Simulation summary

When monoclinic Tl2V8O21 in C2/m is calculated with DFT (r2SCAN), the occupation n_2p per O atom is 4.7 and the mean energy of the filled oxygen 2p states measured from the valence band edge is -2.64 eV.

When K3LaBi2O6 in P-3m1 is calculated with DFT (r2SCAN), the occupation n_6s per Bi atom is 1.5, the mean energy of the filled bismuth 6s states measured from the valence band edge is -7.99 eV, the occupation n_6p per Bi atom is 1.7, the mean energy of the filled bismuth 6p states measured from the valence band edge is -2.40 eV, the occupation n_2p per O atom is 5.0 and the mean energy of the filled oxygen 2p states measured from the valence band edge is -1.19 eV.

We ran DFT (r2SCAN) on LaFeAl3 in Pm-3m and found that its occupation n_5d per La atom is 2.6, its centroid of the occupied La 5d PDOS (E_F = 0) is -2.59 eV, its occupation n_4f per La atom is 0.2, its centroid of the occupied La 4f PDOS (E_F = 0) is -1.69 eV, its occupation n_3d per Fe atom is 7.2 and its centroid of the occupied Fe 3d PDOS (E_F = 0) is -2.24 eV.

When hexagonal Sr2Ga3Al in P-6m2 is calculated with DFT (r2SCAN), the occupation n_4s per Ga atom is 1.1, the centroid of the occupied Ga 4s PDOS (E_F = 0) is -6.43 eV, the occupation n_4p per Ga atom is 2.7, the centroid of the occupied Ga 4p PDOS (E_F = 0) is -2.00 eV, the occupation n_3p per Al atom is 2.5 and the centroid of the occupied Al 3p PDOS (E_F = 0) is -2.11 eV.

When BaRh2Sn in P63/mmc is calculated with DFT (r2SCAN), the occupation n_5p per Ba atom is 6.0, the centroid of the occupied Ba 5p PDOS (E_F = 0) is -13.44 eV, the occupation n_4d per Rh atom is 8.6, the centroid of the occupied Rh 4d PDOS (E_F = 0) is -1.87 eV, the occupation n_5s per Sn atom is 1.4 and the centroid of the occupied Sn 5s PDOS (E_F = 0) is -7.88 eV.

When orthorhombic Ti6VBi in Amm2 is calculated with DFT (r2SCAN), the occupation n_6p per Bi atom is 3.8 and the centroid of the occupied Bi 6p PDOS (E_F = 0) is -4.05 eV.

When tetragonal BaPt2Bi2 in I4/mmm is calculated with r²SCAN+rVV10, the occupation n_5p per Ba atom is 6.0, the centroid of the occupied Ba 5p PDOS (E_F = 0) is -13.66 eV, the occupation n_5d per Pt atom is 9.1, the centroid of the occupied Pt 5d PDOS (E_F = 0) is -3.02 eV, the occupation n_6s per Bi atom is 1.8 and the centroid of the occupied Bi 6s PDOS (E_F = 0) is -11.07 eV.

We ran DFT (r2SCAN) on orthorhombic MgNiGe2 in Cmcm and found that its occupation n_3d per Ni atom is 8.9, its centroid of the occupied Ni 3d PDOS (E_F = 0) is -2.64 eV, its occupation n_4s per Ge atom is 1.6, its centroid of the occupied Ge 4s PDOS (E_F = 0) is -8.86 eV, its occupation n_4p per Ge atom is 3.1 and its centroid of the occupied Ge 4p PDOS (E_F = 0) is -4.14 eV.

When LaPdAuSn2 in I-4m2 is calculated with DFT (r2SCAN), the occupation n_5d per La atom is 2.1, the centroid of the occupied La 5d PDOS (E_F = 0) is -2.10 eV, the occupation n_4f per La atom is 0.1, the centroid of the occupied La 4f PDOS (E_F = 0) is -1.63 eV, the occupation n_4d per Pd atom is 9.4 and the centroid of the occupied Pd 4d PDOS (E_F = 0) is -3.00 eV.

We ran r²SCAN+U on A-site-ordered perovskite LaCu3Mn4O12 and found that its occupation n_3d per Mn atom is 4.8, its centroid of the occupied Mn 3d PDOS (E_F = 0) is -4.89 eV, its occupation n_2p per O atom is 5.0 and its centroid of the occupied O 2p PDOS (E_F = 0) is -3.99 eV.

When Cu2GeTe2Se in Cmc21 is calculated with r²SCAN+rVV10, the occupation n_3d per Cu atom is 9.8, the centroid of the occupied Cu 3d PDOS (E_F = 0) is -2.60 eV, the occupation n_4s per Ge atom is 1.5, the centroid of the occupied Ge 4s PDOS (E_F = 0) is -9.72 eV, the occupation n_4p per Ge atom is 2.3 and the occupation n_5s per Te atom is 1.8.

We ran DFT (r2SCAN) on rhombohedral MgPd6P in R-3 and found that its occupation n_4d per Pd atom is 9.3, its centroid of the occupied Pd 4d PDOS (E_F = 0) is -2.95 eV, its occupation n_3p per P atom is 3.2 and its centroid of the occupied P 3p PDOS (E_F = 0) is -5.92 eV.

When LiTl3O2 in C2/m is calculated with r²SCAN+rVV10, the occupation n_6s per Tl atom is 1.5, the mean energy of the filled thallium 6s states measured from the valence band edge is -4.13 eV, the occupation n_6p per Tl atom is 1.0, the mean energy of the filled thallium 6p states measured from the valence band edge is -2.93 eV, the occupation n_2p per O atom is 5.0 and the mean energy of the filled oxygen 2p states measured from the valence band edge is -2.11 eV.

We ran DFT (r2SCAN) on Bi2ClF5 in Immm and found that its occupation n_2p per F atom is 5.6 and its mean energy of the filled fluorine 2p states measured from the valence band edge is -2.97 eV.

We ran DFT (r2SCAN) on cubic CdThF6 in Fm-3m and found that its occupation n_4d per Cd atom is 10, its mean energy of the filled cadmium 4d states measured from the valence band edge is -4.29 eV, its occupation n_6d per Th atom is 1.1, its mean energy of the filled thorium 6d states measured from the valence band edge is -2.11 eV, its occupation n_5f per Th atom is 0.6 and its mean energy of the filled thorium 5f states measured from the valence band edge is -1.49 eV.

We ran DFT (r2SCAN) on Mg14ZnAlO16 in Pmmm and found that its occupation n_3d per Zn atom is 10, its centroid of the occupied Zn 3d PDOS (E_F = 0) is -9.21 eV, its occupation n_3p per Al atom is 0.7, its centroid of the occupied Al 3p PDOS (E_F = 0) is -9.35 eV, its occupation n_2p per O atom is 5.5 and its centroid of the occupied O 2p PDOS (E_F = 0) is -7.53 eV.

When hexagonal Zr2Co3Ga in P63/mmc is calculated with DFT (r2SCAN), the occupation n_4d per Zr atom is 3.2, the centroid of the occupied Zr 4d PDOS (E_F = 0) is -2.33 eV, the occupation n_3d per Co atom is 7.7, the centroid of the occupied Co 3d PDOS (E_F = 0) is -2.64 eV, the occupation n_4s per Ga atom is 1.2 and the centroid of the occupied Ga 4s PDOS (E_F = 0) is -7.38 eV.

When trigonal germanium monotelluride in P3m1 is calculated with r²SCAN+rVV10, the occupation n_4s per Ge atom is 1.9, the centroid of the occupied Ge 4s PDOS (E_F = 0) is -7.88 eV, the occupation n_4p per Ge atom is 2.2, the centroid of the occupied Ge 4p PDOS (E_F = 0) is -3.82 eV, the occupation n_5s per Te atom is 1.8 and the centroid of the occupied Te 5s PDOS (E_F = 0) is -11.88 eV.

We ran r²SCAN+rVV10 on NiTeS in P3m1 and found that its occupation n_3p per S atom is 4.6 and its centroid of the occupied S 3p PDOS (E_F = 0) is -3.94 eV.

When tetragonal NiPt8 in I4/mmm is calculated with DFT (r2SCAN), the occupation n_3d per Ni atom is 8.6, the centroid of the occupied Ni 3d PDOS (E_F = 0) is -2.33 eV, the occupation n_5d per Pt atom is 8.9 and the centroid of the occupied Pt 5d PDOS (E_F = 0) is -3.34 eV.

When C17H16N4O2 in P-1 is calculated with r²SCAN+rVV10, the occupation n_2p per N atom is 3.8 and the mean energy of the filled nitrogen 2p states measured from the valence band edge is -3.92 eV.

When monoclinic Zn3Po2Se in Cc is calculated with r²SCAN+rVV10, the occupation n_3d per Zn atom is 10, the mean energy of the filled zinc 3d states measured from the valence band edge is -7.05 eV, the occupation n_6p per Po atom is 5.0, the mean energy of the filled polonium 6p states measured from the valence band edge is -2.29 eV, the occupation n_4p per Se atom is 5.1 and the mean energy of the filled selenium 4p states measured from the valence band edge is -3.33 eV.

When orthorhombic Cu2NiSiSe4 in Fmm2 is calculated with DFT (r2SCAN), the occupation n_3d per Cu atom is 9.7, the centroid of the occupied Cu 3d PDOS (E_F = 0) is -2.23 eV, the occupation n_3d per Ni atom is 8.6, the centroid of the occupied Ni 3d PDOS (E_F = 0) is -2.75 eV, the occupation n_3p per Si atom is 2.3 and the occupation n_4p per Se atom is 4.7.

We ran r²SCAN+U on LuNiO3 in Imma and found that its occupation n_2p per O atom is 5.0 and its centroid of the occupied O 2p PDOS (E_F = 0) is -3.38 eV.

When cubic Ba2YSnO6 in Fm-3m is calculated with DFT (r2SCAN), the occupation n_5p per Sn atom is 0.9, the centroid of the occupied Sn 5p PDOS (E_F = 0) is -3.13 eV, the occupation n_2p per O atom is 5.1 and the centroid of the occupied O 2p PDOS (E_F = 0) is -1.40 eV.

When rhombohedral Na9FeMo6O24 in R-3 is calculated with r²SCAN+U, the occupation n_3d per Fe atom is 5.6, the mean energy of the filled iron 3d states measured from the valence band edge is -5.49 eV, the occupation n_4d per Mo atom is 3.4, the mean energy of the filled molybdenum 4d states measured from the valence band edge is -3.56 eV, the occupation n_2p per O atom is 4.9 and the mean energy of the filled oxygen 2p states measured from the valence band edge is -1.91 eV.

We ran DFT (r2SCAN) on rhombohedral Ca3Pd7Ag2 in R-3m and found that its occupation n_4d per Pd atom is 9.5, its centroid of the occupied Pd 4d PDOS (E_F = 0) is -2.58 eV, its occupation n_4d per Ag atom is 9.9 and its centroid of the occupied Ag 4d PDOS (E_F = 0) is -4.83 eV.

When rhombohedral CeIr3 in R-3m is calculated with DFT (r2SCAN), the occupation n_5d per Ce atom is 2.4, the centroid of the occupied Ce 5d PDOS (E_F = 0) is -3.04 eV, the occupation n_4f per Ce atom is 1.1, the centroid of the occupied Ce 4f PDOS (E_F = 0) is -0.98 eV, the occupation n_5d per Ir atom is 7.8 and the centroid of the occupied Ir 5d PDOS (E_F = 0) is -3.15 eV.

We ran r²SCAN+rVV10 on monoclinic C18H12F2O6 in P21/c and found that its occupation n_2p per F atom is 5.3 and its mean energy of the filled fluorine 2p states measured from the valence band edge is -5.66 eV.

We ran DFT (r2SCAN) on orthorhombic Ag2GeSiS4 in Pmn21 and found that its occupation n_4d per Ag atom is 9.8, its mean energy of the filled silver 4d states measured from the valence band edge is -3.01 eV, its occupation n_4s per Ge atom is 1.8, its mean energy of the filled germanium 4s states measured from the valence band edge is -6.61 eV, its occupation n_4p per Ge atom is 1.9 and its occupation n_3p per Si atom is 2.2.

When monoclinic Cs2PtH4F10 in P21/c is calculated with DFT (r2SCAN), the occupation n_5p per Cs atom is 6.0, the mean energy of the filled cesium 5p states measured from the valence band edge is -5.10 eV, the occupation n_5d per Pt atom is 7.4, the mean energy of the filled platinum 5d states measured from the valence band edge is -3.00 eV, the occupation n_1s per H atom is 0.3 and the mean energy of the filled hydrogen 1s states measured from the valence band edge is -6.75 eV.

We ran r²SCAN+rVV10 on rhombohedral Li2PbSnBr6 in R3 and found that its occupation n_6s per Pb atom is 2.0, its mean energy of the filled lead 6s states measured from the valence band edge is -6.76 eV, its occupation n_6p per Pb atom is 1.4, its occupation n_5s per Sn atom is 1.9, its mean energy of the filled tin 5s states measured from the valence band edge is -4.68 eV and its occupation n_5p per Sn atom is 1.4.